Calculated properties

Within r2SCAN+rVV10, the etch reaction SnF4(s) + 2 HNMe2(g) → SnF2(NMe2)2(g) + 2 HF(g) of SnF4 in its bulk form (I4/mmm) is found to have a ΔE_rxn per atom removed (overall reaction) of 2.98 eV.

Within r2SCAN, C at the Σ13 (320) symmetric tilt grain boundary about [001] in fcc Cu (replacing the most tightly squeezed copper atom, one solute atom for every 0.69 nm²) (remark: this method missed its lab check) is found to have a solute segregation energy, referenced to an interstitial site in bulk Cu (negative values favour segregation) of -0.57 eV.

Within optB88-vdW//rev-vdW-DF2, CFC(O)O_ads on iridium (111) (remark: the same calculation in rev-vdW-DF2 missed its lab check) is found to have a formation energy ΔE_f with respect to gaseous H2O, CH4, HF and H2 of 3.57 eV.

Within transition-state theory on HSE06-D3(BJ)//r2SCAN+rVV10, the reaction O-Ti(NMe2)3* + H2O → O-Ti(NMe2)2(OH)* + HNMe2 (co-reactant's ligand exchange; following O-H* + Ti(NMe2)4 → O-Ti(NMe2)3* + HNMe2; the grafted Ti is bonded to two O of the surface) on amorphous InGaZnO4 with 6.9 OH per nm² (1.16 nm² cell) (remark: r2SCAN+rVV10 missed its lab check on barriers; a higher saddle may lie on the way; one patch of a glass that a learned potential made; the products lie above the transition state) is found to have a log10 of the number of barrier crossings per second per free site from the gas at 1 Torr, 200 °C of 2.8, a log10 of the number of barrier crossings per second per free site from the gas at 1 Torr, 300 °C of 2.6, a log10 of the number of barrier crossings per second per free site from the gas at 1 Torr, 400 °C of 2.4, a log10(k/s⁻¹) from the adsorbed state at 100 °C of 1.9, a log10(k/s⁻¹) from the adsorbed state at 200 °C of 4.0 and a log10(k/s⁻¹) from the adsorbed state at 300 °C of 5.4.

Interstitial Al in diamond cubic Si (Fd-3m) was studied in r2SCAN with HSE06 band edges (remark: a charge may not be stable; a lower state may be missing; such peaks were too low in GaN), where its peak emission energy E_em for electron capture at charge +2 (if radiative) equals 0.88 eV.

Within harmonic transition-state theory on RPBE//rev-vdW-DF2, splitting of Mo(CH3)Cl4* into co-products MoCl4* and CH3* on the (321) face of molybdenum (remark: only an estimate, as no saddle converged) is found to have a log10 k_fwd (s⁻¹) at 200 °C of 6.4, a log10 k_fwd (s⁻¹) at 300 °C of 7.5, a log10 k_fwd (s⁻¹) at 400 °C of 8.3 and a log10 of the backward rate constant in site⁻¹ s⁻¹ at 300 °C and unit coverages of -1.7.

An O atom (bonded to 1 In and 3 Ga; 2.59 Å from the defect) at an O vacancy holding one H (charge +1; as H on metal; the missing O was bonded to 1 In and 2 Ga; nearest metals Ga at 1.8 Å, In at 2.2 Å, Ga at 2.9 Å, Ga at 3.4 Å and Ga at 3.6 Å) in amorphous In-Ga-Zn-O (In:Ga:Zn = 2:3:1) was studied in r2SCAN (remark: not checked against measurements; a learned potential made the glass; includes a lasting rearrangement of the glass; without the cell's charged background, about 0.2 eV higher per unit of positive charge; with the core hole its sign may differ), where its initial-state O 1s core-level binding energy shift relative to the O average in the defect-free film equals 0.30 eV and its O 1s binding energy shift in the initial-state approximation, relative to the same atom without the defect equals -0.17 eV.

Within r2SCAN-D4//ωB97X-D3(BJ), the gas-phase dissociative ionization e⁻ + GaBr3(py) → GaBr2(py) + Br⁺ + 2 e⁻ (py: pyridine) (remark: not checked against measurements) is found to have a 0 K thermochemical limit for the reaction of 15.60 eV.

A C substitutional on Si in quartz (SiO2) (P3221, no. 154) (C1 geometry, q = +1) was studied in RPBE at r2SCAN's lattice, where its mean C–O distance (defect C to 3 O neighbours) equals 1.294 angstrom.

perovskite-type CaTiO3 with 1 Ca atom and 1 O atom removed from a cell of 8 formula units (most favorable arrangement found, cell and ions relaxed, space group P1, referred to pseudo-cubic axes a ≤ b ≤ c) was studied in PBEsol (remark: not checked against measurements; functionals give different space groups), where its a-axis lattice constant equals 3.783 angstrom, its unit-cell dimension b equals 3.816 angstrom, its c lattice parameter equals 3.834 angstrom, its V/f.u. equals 55.34 Å³, its mean octahedron–anion–octahedron bond angle equals 154.5 deg and its maximum deviation of the cell angles from 90° equals 1.1 deg.

Within ωB97M-V//ωB97X-D3(BJ), the gas-phase dissociative electron attachment e⁻ + SnHMe3 → SnMe3 + H⁻ (remark: not checked against measurements) is found to have a 0 K thermochemical limit for the reaction of 2.48 eV.

Within ωB97X-D3(BJ), the gas-phase oxidative addition Mo(CH2CHCH2)Cp(CO) + HI → MoH(CH2CHCH2)CpI(CO) is found to have a reaction entropy ΔS_r (298 K, 1 bar) of -160.0 J/(mol K) and a ΣZPE(products) − ΣZPE(reactants) of 15.4 kJ mol⁻¹.